Calculated properties

[DD-PBE0 on HSE06 geometries] zincblende Si₀.₅Ge₀.₅, cobalt in an interstitial position, ordered alloy, q = 0, S = 3/2, near-Td: net spin on all the Co atoms = 1.76 electrons, net spin on all the Ge atoms = 0.35 electrons, net spin on all the Si atoms = 0.89 electrons
[DD-PBE0 on HSE06 geometries] IGZO (P2/m), cobalt-on-gallium substitution, spin-3/2 centre with charge -1 and pseudo-Cs symmetry, Ga/Zn row-ordered structure: net spin on all the Co atoms = 2.74 electrons, net spin on all the Ga atoms = 0.01 electrons, net spin on all the In atoms = 0.00 electrons, net spin on all the O atoms = 0.24 electrons, net spin on all the Zn atoms = 0.01 electrons
[r²SCAN on HSE06 geometries] rutile stannic oxide (P4₂/mnm), cobalt-on-tin substitution, q = -1, S = 2, near-D2h (mmm) point group: net spin on all the Co atoms = 3.11 electrons, net spin on all the O atoms = 0.87 electrons, net spin on all the Sn atoms = 0.02 electrons
[PBEsol on HSE06 geometries] ordered Hf₀.₅Zr₀.₅O₂ (Pc), cobalt-on-hafnium substitution, polar o-phase, alternating Hf and Zr (001) layers, charge state -3, total spin S = 1, near-C1 point symmetry: net spin on all the Co atoms = 1.99 electrons, net spin on all the Hf atoms = -0.01 electrons, net spin on all the O atoms = 0.10 electrons, net spin on all the Zr atoms = -0.09 electrons